crystal; symmetry; functional; result
Y2SnGe2; Cmmm; DFT (r2SCAN); "unscreened free-electron (Drude) plasma energy 4.47 eV; minimum unscreened plasma energy over polarizations 3.90 eV; lowest volume plasmon energy E_p 15.19 eV; −ε_1/ε_2 at 633 nm 0.01; total solar absorptance of an opaque surface 42 %; visible light transmission (VLT) through a 10 nm film 22 %"
YZn10Al2; Fmmm; DFT (r2SCAN); "unscreened free-electron (Drude) plasma energy 5.13 eV; minimum unscreened plasma energy over polarizations 4.69 eV; lowest volume plasmon energy E_p 13.15 eV; −ε_1/ε_2 at 633 nm 0.20; total solar absorptance of an opaque surface 30 %; visible light transmission (VLT) through a 10 nm film 8 %"
LaScGaAl; F-43m; DFT (r2SCAN); "unscreened free-electron (Drude) plasma energy 3.93 eV; lowest volume plasmon energy E_p 5.25 eV; onset of interband transitions 0.33 eV; −ε_1/ε_2 at 633 nm 0.06; total solar absorptance of an opaque surface 40 %; visible light transmission (VLT) through a 10 nm film 18 %"
ScPt6Ga; P4/mmm; DFT (r2SCAN); "unscreened free-electron (Drude) plasma energy 4.62 eV; lowest volume plasmon energy E_p 21.11 eV; total solar absorptance of an opaque surface 42 %; visible light transmission (VLT) through a 10 nm film 15 %; width of the hyperbolic frequency range 0.00 eV; average interband ε₂ between 800 and 2500 nm 28"
TaPdPtCu; I-4m2; DFT (r2SCAN); "unscreened free-electron (Drude) plasma energy 2.52 eV; minimum unscreened plasma energy over polarizations 2.03 eV; lowest volume plasmon energy E_p 13.89 eV; total solar absorptance of an opaque surface 47 %; visible light transmission (VLT) through a 10 nm film 18 %; width of the hyperbolic frequency range 0.00 eV"
LaPdPtZn2; Imm2; DFT (r2SCAN); "unscreened free-electron (Drude) plasma energy 4.29 eV; minimum unscreened plasma energy over polarizations 3.75 eV; lowest volume plasmon energy E_p 11.90 eV; −ε_1/ε_2 at 633 nm 0.32; total solar absorptance of an opaque surface 37 %; visible light transmission (VLT) through a 10 nm film 33 %"
AuIn; Cmcm; DFT (r2SCAN); "unscreened free-electron (Drude) plasma energy 7.70 eV; minimum unscreened plasma energy over polarizations 7.28 eV; lowest volume plasmon energy E_p 11.15 eV; −ε_1/ε_2 at 633 nm 1.0; total solar absorptance of an opaque surface 20 %; visible light transmission (VLT) through a 10 nm film 16 %"
PdAgSn2; P-3m1; DFT (r2SCAN); "unscreened free-electron (Drude) plasma energy 6.98 eV; minimum unscreened plasma energy over polarizations 5.76 eV; lowest volume plasmon energy E_p 12.72 eV; −ε_1/ε_2 at 633 nm 1.3; total solar absorptance of an opaque surface 24 %; visible light transmission (VLT) through a 10 nm film 26 %"
Ti2RuZn; P4/mmm; DFT (r2SCAN); "unscreened free-electron (Drude) plasma energy 3.29 eV; minimum unscreened plasma energy over polarizations 3.04 eV; lowest volume plasmon energy E_p 14.76 eV; total solar absorptance of an opaque surface 43 %; visible light transmission (VLT) through a 10 nm film 14 %; width of the hyperbolic frequency range 0.00 eV"
FeAuSn2; P-3m1; DFT (r2SCAN); "unscreened free-electron (Drude) plasma energy 5.29 eV; lowest volume plasmon energy E_p 14.05 eV; −ε_1/ε_2 at 633 nm 0.33; total solar absorptance of an opaque surface 33 %; visible light transmission (VLT) through a 10 nm film 17 %; average interband ε₂ between 800 and 2500 nm 43"
Sc2WNi9; P4/mmm; DFT (r2SCAN); "unscreened free-electron (Drude) plasma energy 1.94 eV; minimum unscreened plasma energy over polarizations 1.14 eV; lowest volume plasmon energy E_p 14.97 eV; total solar absorptance of an opaque surface 38 %; visible light transmission (VLT) through a 10 nm film 10 %; width of the hyperbolic frequency range 0.00 eV"
CrNi9Al2; P4/mmm; DFT (r2SCAN); "unscreened free-electron (Drude) plasma energy 2.77 eV; minimum unscreened plasma energy over polarizations 2.13 eV; lowest volume plasmon energy E_p 13.21 eV; −ε_1/ε_2 at 633 nm 0.46; total solar absorptance of an opaque surface 32 %; visible light transmission (VLT) through a 10 nm film 17 %"
o-MAX TiMo2AlC2; -; DFT (r2SCAN); "unscreened free-electron (Drude) plasma energy 3.36 eV; minimum unscreened plasma energy over polarizations 2.42 eV; lowest volume plasmon energy E_p 23.73 eV; total solar absorptance of an opaque surface 48 %; visible light transmission (VLT) through a 10 nm film 28 %; width of the hyperbolic frequency range 0.00 eV"
La2Ir3ZnSn4; P-4m2; DFT (r2SCAN); "unscreened free-electron (Drude) plasma energy 3.83 eV; minimum unscreened plasma energy over polarizations 2.08 eV; lowest volume plasmon energy E_p 14.31 eV; −ε_1/ε_2 at 633 nm 0.09; total solar absorptance of an opaque surface 44 %; visible light transmission (VLT) through a 10 nm film 34 %"
ScFe4B2; Cmmm; DFT (r2SCAN); "unscreened free-electron (Drude) plasma energy 4.49 eV; minimum unscreened plasma energy over polarizations 3.93 eV; lowest volume plasmon energy E_p 19.21 eV; −ε_1/ε_2 at 633 nm 0.15; total solar absorptance of an opaque surface 38 %; visible light transmission (VLT) through a 10 nm film 23 %"
CaRhCu; Imma; DFT (r2SCAN); "unscreened free-electron (Drude) plasma energy 3.77 eV; minimum unscreened plasma energy over polarizations 3.16 eV; lowest volume plasmon energy E_p 8.18 eV; −ε_1/ε_2 at 633 nm 0.19; total solar absorptance of an opaque surface 38 %; visible light transmission (VLT) through a 10 nm film 24 %"
Mg6Si2N; Fm-3m; DFT (r2SCAN); "unscreened free-electron (Drude) plasma energy 3.37 eV; lowest volume plasmon energy E_p 1.01 eV; transparency window width above the plasmon energy 0.00 eV; total solar absorptance of an opaque surface 48 %; visible light transmission (VLT) through a 10 nm film 14 %; average interband ε₂ between 800 and 2500 nm 6.9"
Ru2HfIn; P4/mmm; DFT (r2SCAN); "unscreened free-electron (Drude) plasma energy 4.44 eV; minimum unscreened plasma energy over polarizations 3.71 eV; lowest volume plasmon energy E_p 13.16 eV; total solar absorptance of an opaque surface 51 %; visible light transmission (VLT) through a 10 nm film 23 %; width of the hyperbolic frequency range 0.00 eV"
Nb2WMn; Fm-3m; DFT (r2SCAN); "unscreened free-electron (Drude) plasma energy 5.04 eV; lowest volume plasmon energy E_p 22.10 eV; −ε_1/ε_2 at 633 nm 0.30; total solar absorptance of an opaque surface 34 %; visible light transmission (VLT) through a 10 nm film 15 %; average interband ε₂ between 800 and 2500 nm 60"
SrRhP; P213; DFT (r2SCAN); "unscreened free-electron (Drude) plasma energy 2.42 eV; lowest volume plasmon energy E_p 13.93 eV; total solar absorptance of an opaque surface 49 %; visible light transmission (VLT) through a 10 nm film 28 %; average interband ε₂ between 800 and 2500 nm 27"
PdSi2; Cmce; DFT (r2SCAN); "unscreened free-electron (Drude) plasma energy 4.93 eV; minimum unscreened plasma energy over polarizations 3.85 eV; lowest volume plasmon energy E_p 19.99 eV; total solar absorptance of an opaque surface 44 %; visible light transmission (VLT) through a 10 nm film 22 %; width of the hyperbolic frequency range 0.00 eV"
Fe2CuGa; I4/mmm; DFT (r2SCAN); "unscreened free-electron (Drude) plasma energy 6.24 eV; minimum unscreened plasma energy over polarizations 5.99 eV; lowest volume plasmon energy E_p 16.60 eV; −ε_1/ε_2 at 633 nm 0.38; total solar absorptance of an opaque surface 36 %; visible light transmission (VLT) through a 10 nm film 29 %"
Mg5IrPt4; P4/mmm; DFT (r2SCAN); "unscreened free-electron (Drude) plasma energy 5.39 eV; minimum unscreened plasma energy over polarizations 5.28 eV; lowest volume plasmon energy E_p 15.74 eV; −ε_1/ε_2 at 633 nm 0.78; total solar absorptance of an opaque surface 28 %; visible light transmission (VLT) through a 10 nm film 29 %"
SrMg6Sn6; Immm; DFT (r2SCAN); "unscreened free-electron (Drude) plasma energy 3.94 eV; minimum unscreened plasma energy over polarizations 3.13 eV; lowest volume plasmon energy E_p 12.68 eV; −ε_1/ε_2 at 633 nm 0.05; total solar absorptance of an opaque surface 34 %; visible light transmission (VLT) through a 10 nm film 13 %"